Simulation summary

orthorhombic Sr$_{2}$Y$_{2}$AgAuSe$_{2}$Te$_{4}$ [Amm2, no. 38] | GGA-PBEsol | hole mass (harmonic mean over directions) 0.251 m_e | shear modulus (Hill average) 25.62 GPa | Young's modulus (Hill average) 65.27 GPa | highest zone-centre vibration of the computed cell 171.9 cm⁻¹ | energy of mixing from SrYAuSeTe2 and SrYAgSeTe2 in the Cmcm structure -0.445 meV/atom | Poisson's ratio (Hill average) 0.274
FeSnF6 [R-3] | GGA-PBEsol | magnetic moment 0.51 μB per atom
trigonal SrCoO$_{6}$Br [P312, no. 149], uniaxial [0001] strain of +0.5% | r2SCAN meta-GGA | static dielectric constant 10.1
tetragonal GeSi$_{2}$ [I4$_{1}$/amd, no. 141], pressurized to 1.5 GPa | GGA-PBEsol | volume 20.5 Å³ per atom
rhombohedral CaNi$_{4}$O$_{8}$ [R$\bar{3}$m, no. 166], +1% (0001) biaxial strain | HSE06 hybrid DFT | magnetic moment 0.15 μB per atom
Ca2Sc2O5 [C2/m] | rigid-ion Morse (force field) | lowest optical phonon at the zone centre (negative if imaginary) 154.9 cm⁻¹
CrNi5 [Cmmm] | GGA-PBEsol | density of states within about 0.4 eV of the Fermi level 1.489 states/eV per atom | spin polarisation near the Fermi level 20.17 % | largest spin moment on one atom 1.126 μB
cubic Ba$_{2}$ZrPbO$_{6}$ [Fm$\bar{3}$m, no. 225], uniaxial [111] strain of +0.5% | vdW-DF-C09 | energy relative to the unstrained cell 0.219 meV/atom | uniaxial stress, positive in tension 0.910 GPa